Computed values

gas-phase reaction MoCl5(NEt2) → MoCl5 + NEt2; r²SCAN-D4//PBE0-D3(BJ) (remark: not checked against measurements; the program warned about an electronic state); bond dissociation energy at 298 K (as an enthalpy) 145.4 kJ/mol
the gas-phase dissociative electron attachment e⁻ + Si(O)Me → SiO⁻ + CH3; ωB97M-V//ωB97X-D3(BJ) (remark: not checked against measurements); minimum energy thermochemically required for the reaction at 0 K 0.86 eV
the reaction TiCpCl3* → TiCpCl2* + Cl* on Al-terminated γ-TiAl(110); harmonic transition-state theory on RPBE//rev-vdW-DF2 (remark: may include the slab's own magnetism; only an estimate, as no saddle converged); lg(k$_{fwd}$/s⁻¹) at 200 °C 7.7; lg(k$_{fwd}$/s⁻¹) at 300 °C 8.4; lg(k$_{fwd}$/s⁻¹) at 400 °C 8.9; common logarithm of the rate constant of the back reaction in s⁻¹ per site, at 300 °C and unit coverages 6.1; log10 of the reaction probability per gas-surface collision at 300 °C -6.9
hydroxylated m-ZrO$_2$(-111) with 4.5 bridging OH/nm², reaction [C2H5O]* + HfCl4 → Cl* + [C2H5O]HfCl3* at a full inhibitor layer of ethanol (bound by EtOH + OH* → C2H5O* + H2O; 4.5 per nm²), at a gas pressure of 10 Pa, in a 1.33 nm² simulation cell; transition-state theory on optB88-vdW//r²SCAN+rVV10 (remark: not checked against measurements; from a constrained structure, not a true saddle; in the adsorbed product the ligand only bridges to the surface; other bonds change too; the separated products may be too high; with estimated vibrations); log10 of the net rate per site in s⁻¹ at 150 °C, for this reaction in the absence of competing ones 3.9; log10 of the net rate per site in s⁻¹ at 250 °C, for this reaction in the absence of competing ones 3.2; log10 of the net rate per site in s⁻¹ at 350 °C, for this reaction in the absence of competing ones 2.7
amorphous In-Zn-O with In:Zn = 1:1, O atom (bonded to 3 In; 2.98 Å from the defect) at an O vacancy holding one H (charge -1; as H on metal; the missing O was bonded to 4 In; nearest metals In at 1.9 Å, In at 2.1 Å, In at 2.3 Å, In at 2.6 Å and Zn at 3.1 Å); r2SCAN (remark: not checked against measurements; a learned potential made the glass; it may ionize in a larger cell; metals trap two of the electrons, and in HSE06 such forms are almost never as stable as charge +1; without the cell's charged background, about 0.2 eV higher per unit of positive charge; with the core hole its sign may differ); initial-state contribution to the O 1s binding energy shift from the average over O atoms in the defect-free film -0.46 eV; O 1s BE shift (initial state only, same atom, defective minus pristine) -0.21 eV
a-SiO$_2$ after densification, reaction Si-O + H2O → Si-OH + H-O of one molecule with one Si-O bond, one bond chosen as representative, 1.62 Å long, coordination 4 O at the attacked Si and 2 Si at the leaving O, angle at that O 137°; r²SCAN+rVV10 (remark: the glass is a bond-switching model; other bonds change too; the attacked bond doesn't fully break); zero-point energy correction to the reaction energy (relative to the free gas and the empty glass) 0.13 eV
fluorinated monoclinic HfO2(001), with 7.6 bridging F per nm², surface Hf atom (bonded to 4 O and 2 F, and to Cl of the adsorbate; 1.0 Å below the adsorbate-free surface's top heavy atom) beside intact adsorbed MoO2Cl2, coverage 0.95 per nm²; r²SCAN+rVV10 (remark: one of several forms of this termination; the surface is metastable, as it has a lower form; partly dissociated, with a bond stretched by over 18%); shortest Hf-O bond distance 2.00 Å; longest Hf–O bond 2.26 Å; shortest Hf-F bond distance 2.07 Å; longest Hf–F bond 2.17 Å; bond length between surface Hf and adsorbate Cl 2.58 Å
gaseous HfCpCl, name: chloro(cyclopentadienyl)hafnium; PBE0-D3(BJ)//ωB97X-D3(BJ) (remark: not checked against measurements); negative-ion vertical detachment energy 0.65 eV
Cu(hfac)2 adsorbed on Cu(111), hfac: hexafluoroacetylacetonate; r²SCAN+rVV10//rev-vdW-DF2 (remark: the same calculation in rev-vdW-DF2 missed its lab check on binding energies); ΔG of adsorption at 200 °C and a pressure of 10 Pa, harmonic adsorbate model -0.73 eV; ΔG of adsorption at 300 °C and a pressure of 10 Pa, harmonic adsorbate model -0.46 eV; ΔG of adsorption at 400 °C and a pressure of 10 Pa, harmonic adsorbate model -0.19 eV
twofold-coordinated N with a dangling bond (bonded to two Si) near Si$_3$N$_4$/Al$_{0.25}$Ga$_{0.75}$N interfaces on polar Al$_{0.25}$Ga$_{0.75}$N faces, 3.3 Å into the amorphous Si3N4 from interface 1, the metal face, (0001), of Al0.25Ga0.75N against Si3N4, total charge 0, reaction: N• + H2 → N-H + H; r²SCAN + transition-state theory with a kT/h prefactor (remark: one path at one site in one model; not checked against measurements); decadic logarithm of the ZPVE-corrected rate constant of the reverse reaction in s⁻¹ at 125 °C 5.3; decadic logarithm of the ZPVE-corrected rate constant of the reverse reaction in s⁻¹ at 400 °C 8.6
pristine NiSi(010) in the Pnma setting with b as the smallest lattice parameter, C atom (bonded to 3 H and In; one of 2 alike) of intact adsorbed InMe3, coverage 0.89 × 10¹⁴ cm⁻²; RPBE ΔSCF on r²SCAN+rVV10 geometries (remark: not checked against measurements; the thin slab distorts; the surface is metastable, as it has a lower form; partly dissociated, with a bond stretched by over 18%; at best metastable, as a reacted form is lower); chemical shift ΔE$_b$ of the C 1s core level, vacuum-referenced by adding the adsorbate-free surface's work function, relative to C bound to 3 H and In in an isolated In(CH3)3 molecule -1.43 eV
bare anatase TiO2(101), ordered monolayer of the carboxylic acid C11H5F17O2 (R-COOH → RCOO* + H*, R = 1H,1H,2H,2H-perfluorodecyl, H* on a surface anion), 3.45 molecules per nm², 2 per cell; BEEF-vdW on rev-vdW-DF2 geometries (remark: not checked against measurements); reaction energy per molecule relative to the uncoated surface and gas-phase molecules (negative = favorable) -1.78 eV
Cu segregated at the Σ3 (112)[1-10] symmetric tilt grain boundary in fcc Rh, substitutional at a Rh site 1.4 Å from the GB plane, one solute per 0.71 nm²; r2SCAN (remark: this method missed its lab check); segregation energy relative to a substitutional site in bulk Rh (negative = favorable segregation) -0.15 eV
otherwise H-saturated 4H-SiC(0001), reaction SiH3* → SiH2* + H* (decomposition of an adsorbed fragment; the group's H moves to a surface Si atom that is two bonds from its site) at two neighbouring top atoms (Si-SiH3 and bare Si), 0.98 nm² supercell; transition-state theory on HSE06-D3(BJ)//r²SCAN+rVV10 (remark: r2SCAN+rVV10 missed its lab check on barriers); log10 of k in 1/s for the activated step at a temperature of 1100 °C 11.5; log10 of k in 1/s for the activated step at a temperature of 1350 °C 11.7; log10 of k in 1/s for the activated step at a temperature of 1600 °C 11.9
equilibrium [ScF$_3$(H$_2$O)$_3$](aq) + F⁻(aq) ⇌ [ScF$_4$(H$_2$O)$_2$]⁻(aq) + H$_2$O; ωB97M-V/SMD//B3LYP-D4 with 12 explicit outer waters plus a DLPNO-CCSD(T) correction found without them (remark: the same calculation in ωB97M-V/SMD missed its lab check; the method's mean absolute error on like measurements is 2.3 log units); lg K for complex formation at 25 °C 6.2
gaseous hydrogen peroxide (H2O2), O atom (bonded to H and O; one of 2 alike), in the isolated-molecule limit; RPBE ΔSCF on r²SCAN+rVV10 geometries; O 1s photoelectron peak position on a vacuum-referenced binding-energy scale calibrated with one experimental line 540.85 eV; shift in O 1s core ionisation energy relative to oxygen attached to 2 H in H$_2$O gas 0.95 eV
gallium arsenide in F-43m, #216, ordered substitutional alloy with P occupying 1/4 of the As sites, neutral Ga$_4$As$_3$P supercell, space group P-43m, uniaxial tension along [111], all other stress components relaxed; r2SCAN; interatomic distance of the most elongated Ga-P neighbor pair at 12.5% strain in tension 2.666 Å; interatomic distance of the most elongated Ga-P neighbor pair at 15% strain in tension 2.761 Å; interatomic distance of the most elongated Ga-P neighbor pair at 17.5% strain in tension 2.895 Å
dissociation of adsorbed CCH$_2$OH into adsorbed CCHOH and H on Ru(0001); harmonic transition-state theory on rev-vdW-DF2 (remark: this method missed its lab check on barriers); lg(k$_{fwd}$/s⁻¹) at 200 °C 12.8; lg(k$_{fwd}$/s⁻¹) at 300 °C 12.9; lg(k$_{fwd}$/s⁻¹) at 400 °C 12.9; common logarithm of the rate constant of the back reaction in s⁻¹ per site, at 300 °C and unit coverages 7.7
gaseous TeO(OH)2⁻, doublet, anion of: dihydroxooxotellurium; ωB97X-D3(BJ); length of the shortest bond between central Te and ligand O 1.823 Å; longest Te–O distance from the central atom to a ligand 2.101 Å; minimum bond angle θ(O–Te–O) 90 deg; max. bond angle O-Te-O 179 deg
gaseous GeCl(NH2)3, name: triaminochlorogermane; ωB97M-V//ωB97X-D3(BJ); N 2p contribution to the hole orbital after ionisation without geometry relaxation 80 %; Cl 3p contribution to the hole orbital after ionisation without geometry relaxation 16 %; RMS radius of the vertically ionized orbital 2.1 Å
a-Ta$_2$O$_5$ with a surface OH coverage of 4.7 per nm², reaction O-H* + SiMe2(NMe2)2 → O-SiMe2(NMe2)* + HNMe2 (SiMe2(NMe2)2 = bis(dimethylamino)dimethylsilane), at a gas pressure of 10 Pa, in a 1.27 nm² simulation cell; transition-state theory on HSE06-D3(BJ)//r²SCAN+rVV10 (remark: not checked against measurements; one patch of a glass that a learned potential made; the slab has a lower form; with estimated vibrations); Arrhenius activation energy for product desorption into the gas phase at 250 °C 0.65 eV; log10(k$_{des}$/s⁻¹) of the gaseous product at 250 °C 8.9
dissociation of gaseous AlH(NiPr$_2$) into AlH and NiPr$_2$; B2GP-PLYP-D3(BJ)//ωB97X-D3(BJ) (remark: not checked against measurements); bond dissociation energy at 0 K 2.49 eV
the reaction Mo(CH2CHCH2)(CO)2* → Mo(CO)2* + CH2CHCH2* on Mo(110); RPBE//rev-vdW-DF2 (remark: the barrier may be too low, as DFT didn't follow the whole path); activation energy from the adsorbed reactant 0.82 eV
ZrCo$_3$B$_2$ in P6/mmm, #191, relaxed using the r2SCAN functional; r2SCAN (remark: the lattice has imaginary phonons at 295 K in one or more functionals); Fermi velocity averaged over the Fermi surface 4.58 ×10⁵ m/s
β-Si$_3$N$_4$(0001) with surface group densities of 6.0 nm⁻² for NH$_2$ and 6.0 nm⁻² for NH, etch step (*N)2(*NH)SiCl + HF(g) → (*N)2(*NH)SiF + HCl(g) (HF replacing Cl), cell area 1.50 nm²; HSE06-D3(BJ)//r²SCAN+rVV10; bottom of the slab's unoccupied states relative to vacuum at the end of the step, with any evolved gas removed -0.74 eV
amorphous In-Ga-Zn oxide (In:Ga:Zn = 4:2:3), hydroxyl's O at interstitial H (charge +1); r²SCAN with a full core hole (remark: such values missed their lab check; a learned potential made the glass; some sites aren't minima in HSE06; some sites include a lasting rearrangement of the glass); O K-edge XAS onset energy averaged over 16 sites (at a cross section of 0.25 Mb, broadened by 1 eV, aligned to the experimental ZnO peak) 533.33 eV; O K-edge XANES onset energy (minimum across 16 sites, 0.25 Mb cross-section criterion, 1 eV broadening, energy scale aligned with the measured ZnO peak) 532.55 eV; O K-edge XANES onset energy (maximum across 16 sites, 0.25 Mb cross-section criterion, 1 eV broadening, energy scale aligned with the measured ZnO peak) 533.95 eV; standard deviation (1σ) of the O K-edge absorption onset over 16 sites 0.33 eV; O K-edge XANES onset at 0.25 Mb (mean of the 3 sites with 2 In and 1 Zn nearest neighbours, broadened by 1 eV, energy scale aligned to the measured ZnO peak) 533.17 eV; O K-edge XANES onset at 0.25 Mb (mean of the 6 sites with 1 In and 2 Zn nearest neighbours, broadened by 1 eV, energy scale aligned to the measured ZnO peak) 533.36 eV
bixbyite In2O3 in Ia-3, Sb on In's site, S6-symmetric In site, charge +2, no free-carrier scattering, 1e20 defects/cm³, 300 K, relaxation-time approximation; HSE06 (partly with r²SCAN force constants) + T-matrix and Boltzmann transport (remark: the same calculation in r2SCAN missed its lab check on dopants that give free carriers; the defect's scattering is probably a little low); frequency below which phonons contribute 50% of κ$_L$ 1.5 THz; cutoff phonon mean free path for 50% accumulation of κ$_{lat}$ 130 nm
splitting of surface-bound CH$_3$NH into surface-bound CH$_3$ and NH on the nitrogen-terminated (10-11) face of the epsilon phase of TaN; harmonic transition-state theory on rev-vdW-DF2 (remark: this method missed its lab check on barriers); lg(k$_{fwd}$/s⁻¹) at 200 °C 0.1; lg(k$_{fwd}$/s⁻¹) at 300 °C 2.4; lg(k$_{fwd}$/s⁻¹) at 400 °C 4.0; common logarithm of the rate constant of the back reaction in s⁻¹ per site, at 300 °C and unit coverages -7.5
low-density a-InGaZnO$_4$ (ρ = 5.24 g/cm³), O atom (bonded to 1 In and 2 Zn; 3.10 Å from the defect) at an O vacancy holding two H (charge 0; as two H on metals; the missing O was bonded to 2 Ga and 1 Zn; nearest metals Zn at 1.7 Å, Ga at 2.0 Å, Ga at 2.7 Å, Zn at 2.8 Å and Zn at 3.5 Å); LAK on r²SCAN geometries (remark: such values missed their lab check; a learned potential made the glass; includes a lasting rearrangement of the glass); ¹⁷O quadrupolar coupling constant C_Q 3.56 MHz
antipolar orthorhombic (Pbca) ZrO$_2$ doped with 12.5 cat.% Sc, charge-compensated by oxygen vacancies on 3.12% of the O sites, fully relaxed Zr$_{28}$Sc$_4$O$_{62}$ supercell, one special quasi-random structure; HSE06 on r²SCAN+rVV10 geometries (remark: not checked against measurements); theoretical E$_{gap}$ (counting any defect levels) 5.22 eV
amorphous indium gallium zinc oxide with an atomic ratio of In:Ga:Zn = 5:1:6, In atom (bonded to 6 O; to 5 O without the defect; 3.45 Å from the defect) at interstitial H (charge -1; as a hydroxyl; nearest metals Zn at 2.3 Å, Zn at 2.4 Å, In at 2.7 Å, In at 2.7 Å and In at 3.1 Å); r2SCAN (remark: not checked against measurements; a learned potential made the glass; metals trap two of the electrons, and in HSE06 such forms are almost never as stable as charge +1; includes a lasting rearrangement of the glass; without the cell's charged background, about 0.2 eV higher per unit of positive charge; with the core hole its sign may differ); initial-state contribution to the In 1s binding energy shift from the average over In atoms in the defect-free film 0.30 eV; In 1s BE shift (initial state only, same atom, defective minus pristine) 0.04 eV
gaseous Cu(dmap), name: (1-dimethylamino-2-propoxo)copper; ωB97M-V//ωB97X-D3(BJ); change in cation energy upon geometry optimization from the neutral structure -0.30 eV; energy change on structural relaxation of the anion after vertical electron attachment -0.22 eV